formula; system; method; remark; transition-state C–H bond length for the bond being broken [Å]; modulus of the imaginary harmonic frequency of the transition structure on a rigid slab [cm-1]; net Bader charge of the adsorbate at the transition state [e]; zero-point energy correction to the forward activation energy [eV]
surface reaction CH2CH_ads → C2H2_ads + H_ads on single-crystal Rh(100); -; rev-vdW-DF2; -; 1.51; 744; -0.29; -0.08
reaction MoCp2Cl2* → Mo(cyclo[CCHCHCHCH])CpCl2* + H* on Mo(110) precovered with 9.1 NH per nm²; 1.75 nm² cell; rev-vdW-DF2; "the layer has a lower arrangement that the search missed; the layer rearranges into a higher form than its reference, and a lower one may exist; the barrier may be too low, as DFT didn't follow the whole path"; 1.36; 365; -1.98; -0.17
reaction Ni(EtCp)2* → Ni(cyclo[C(CHCH3)CHCHCHCH])(EtCp)* + H* on Ni/Si-terminated NiSi(111) precovered with 2.6 Si per nm²; 1.54 nm² cell; rev-vdW-DF2; -; 1.63; 551; -0.64; -0.19
bond-breaking step that turns adsorbed CHCOH into adsorbed CCOH plus hydrogen adatom on Al/Ru-terminated RuAl(110); -; rev-vdW-DF2; -; 1.51; 842; -0.71; -0.15
Ru(acac)3* -> Ru(CH3C(O)CHC(CH2)O)(acac)2* + H* on Ru(0001), CH3 precoverage 5.0 per nm²; 1.59 nm² cell, acac: acetylacetonate; rev-vdW-DF2; -; 1.50; 927; -1.20; -0.14
dissociation of adsorbed acac into adsorbed CH3C(O)CHC(CH2)O and H on Ir(100); acac: acetylacetonate; rev-vdW-DF2; -; 1.34; 495; -0.83; -0.12
the reaction Pt(Cp)* → Pt(cyclo[CCHCHCHCH])* + H* on Pt(111); -; rev-vdW-DF2; the barrier may be too low, as DFT didn't follow the whole path; 1.58; 803; 0.13; -0.18
dissociation of adsorbed CH3CHCH into CH2CHCH* and H* on Al-terminated NiAl(100); -; rev-vdW-DF2; -; 1.67; 1099; -2.65; -0.18